First-principles data

optB88-vdW predicts that the (10-10) surface of Ti3W3Al2 in R32 (10.2 Å film) has an average DOS within approximately ±0.2 eV of the Fermi level of 1.028 states/eV per atom. DFT (r2SCAN) gives a (10$\bar{1}$0) thin film of Y$_{3}$CuAl$_{5}$ (about 12 Å thick (on the ordered crystal's own axes)) a calculated VBM–CBM gap of 0.0 eV. SCAN+rVV10 gives LiAlS2 in I-42d a calculated VBM–CBM gap of 3.9 eV. DFT (r2SCAN) predicts that Ca$_{3}$RhCu in Pmmn has an average volume per atom of 25 A^3/atom. HSE03 gives CuAg$_{3}$Bi$_{2}$O$_{8}$ in P$\bar{1}$ a calculated VBM–CBM gap of 0.0 eV. WC gives the (11-20) surface of Mn2AuC in R-3m (4.3 Å film) an average DOS within approximately ±0.2 eV of the Fermi level of 0.679 states/eV per atom, a spin polarization P close to the Fermi level of -6.33 % and a largest single-site spin moment (m$_{max}$) of 3.101 μB. DFT (r2SCAN) gives the point defect Vac$_{\mathrm{F}}^{0}$ (site 6 of 6) in a sheet of MnTa$_{2}$F$_{12}$ (30-atom cell) an IP of 5.8 eV. r²SCAN+SOC predicts that the (1 0 0) facet of NbZnGa in P4/nmm (5.5 Å film) has a specific surface energy of 2.0 J/m^2. DFT (PBEsol) gives the point defect Se$_{\mathrm{Cl}}$ in BaH$_{2}$O$_{7}$Cl$_{2}$ in C2/c (1 in 4) a ΔE$_{sub}$ of -1.4 eV. hybrid DFT (HSE06) gives the point defect Vac$_{\mathrm{Cs}}^{0}$ (6-fold site) in Cs$_{3}$GeF$_{7}$ in P4/mbm (44-atom cell) a calculated widest band gap in the vicinity of the Fermi level of 6.950 eV, a calculated E$_{gap}$ (HOMO-LUMO) of 0.132 eV, a net magnetic moment of the simulation cell (spin only) of 1 μB and a largest single-site spin moment (m$_{max}$) of 0.421 μB. HSE06+D3(BJ) predicts that Al$_{2}$PbBr$_{6}$ in R3 has a calculated VBM–CBM gap of 3.2 eV. DFT (PBEsol) predicts that the point defect Mn$_{\mathrm{Si}}$ (site 2 of 4) in 8H-SiC (12.5% Mn) (remark: doubtful: the moment doesn't fit the electron count, so bands are partly filled on this k-mesh) has a net magnetic moment of the simulation cell (spin only) of 1.765 μB and a largest single-site spin moment (m$_{max}$) of 1.804 μB. DFT (r2SCAN) gives the (1 1 0) facet of Mg$_{4}$Au$_{3}$Ga in P4/mmm (11.6 Å film) an average distance from each atom to its closest neighbor of 2.798 angstrom, a vertical distance between the film's topmost and bottommost nuclei of 9.593 angstrom and a minimum distance between any two atoms of 2.733 angstrom. DFT (LDA) gives the (110) surface of Ti2Ru3Al in P4/mmm (8.6 Å film) a calculated VBM–CBM gap of 0.0 eV. DFT (r2SCAN) predicts that the point defect Cl$_{\mathrm{O}}$ in SrRu$_{2}$O$_{6}$ in P$\bar{3}$1m (1 in 18) has an a of 5.243 angstrom, a lattice constant c of 5.386 angstrom, an average nearest-neighbor distance at the 2-coordinate dopant site of 2.436 angstrom and a volumetric strain based on volume per atom of 4.618 %. r²SCAN+rVV10 predicts that In$_{3}$Al$_{2}$N$_{2}$P$_{3}$ in Imm2 has an average volume per atom of 19 A^3/atom. DFT (PBEsol) predicts that Ba$_{2}$In$_{6}$Sn in P$\bar{3}$m1 has a calculated VBM–CBM gap of 0.0 eV. EAM (force field) predicts that Ta$_{2}$Al in I4$_{1}$/amd has an average volume per atom of 17 A^3/atom. r²SCAN+SOC predicts that the (1 0 0) facet of ZrRu$_{2}$Si$_{2}$ in I4/mmm (8.1 Å film) has a specific surface energy of 2.6 J/m^2. DD-RSH-CAM gives the point defect Vac$_{\mathrm{F}}^{0}$ in LiSrCuF$_{6}$ in P312 (27-atom cell) a calculated widest band gap in the vicinity of the Fermi level of 8.383 eV, a calculated E$_{gap}$ (HOMO-LUMO) of 8.383 eV, a net magnetic moment of the simulation cell (spin only) of 5 μB and a largest single-site spin moment (m$_{max}$) of 1.619 μB. BEEF-vdW gives the point defect Vac$_{\mathrm{Sn}}^{0}$ (site 3 of 6) in CoAu$_{2}$Cu$_{3}$Sn$_{6}$ in P3m1 (36-atom cell, from the pure elements) (remark: doubtful: it includes the strain energy of another functional's geometry) a defect formation energy of 0.7 eV. r²SCAN+rVV10 predicts that the (0 1 0) facet of NiPS in P2$_{1}$/c (10.9 Å film) has an average DOS within approximately ±0.2 eV of the Fermi level of 0.326 states/eV per atom. GW (G0W0 from r²SCAN) predicts that β-SeO$_{2}$ in Pmc2$_{1}$ has a calculated widest band gap in the vicinity of the Fermi level of 5.670 eV and a calculated E$_{gap}$ (HOMO-LUMO) of 5.670 eV. HSE06+D3(BJ) predicts that Nb$_{2}$S in P4/nmm has a calculated VBM–CBM gap of 0.0 eV. DFT (PBEsol) predicts that the (0 0 1) facet of CsTeSe$_{3}$ in P2$_{1}$/c (6.5 Å film) has an IP of 3.5 eV. SOGGA predicts that the (1 0 0) facet of K$_{2}$MgSnTe$_{4}$ in I$\bar{4}$2m (12.8 Å film) has a specific surface energy of 0.2 J/m^2. hybrid DFT (HSE06) predicts that the (1 0 0) facet of Rb$_{2}$N$_{3}$I in P4/mbm (9.3 Å film) has a calculated min. direct gap of 4.805 eV. HISS+SOC predicts that the (0 0 1) facet of BeTlBr$_{3}$ in C2/m (10.8 Å film) has a calculated min. direct gap of 4.819 eV. DFT (r2SCAN) gives the point defect Zn$_{\mathrm{Ca}}^{0}$ in Ca$_{2}$ZnNSb in P4/mmm (30-atom cell) a maximum displacement of a host atom from its unrelaxed position of 0.474 angstrom. DFT (r2SCAN) predicts that the (10$\bar{1}$0) facet of Y$_{3}$Pt$_{2}$AgIn$_{3}$ in P$\bar{6}$2m (13.3 Å film) has an average DOS within approximately ±0.2 eV of the Fermi level of 0.601 states/eV per atom. r²SCAN+SOC predicts that the point defect Vac$_{\mathrm{Pd}}^{0}$ (site 2 of 4) in Mg$_{2}$TaPd$_{9}$ in P4/mmm (24-atom cell) has an average DOS within approximately ±0.4 eV of the Fermi level of 0.572 states/eV per atom. DFT (LDA) gives a sheet of Hf2PtSe3Te3 an IP of 5.1 eV.